According to HISS, Ta_Hf in monoclinic HfO2 (space group #14) (net spin 0 μB at charge +1 and 1 μB at charge 0) (remark: this method missed its lab check) has a (+/0) CTL above the VBM of 5.07 eV and a (+/0) CTL below the CBM of 1.51 eV.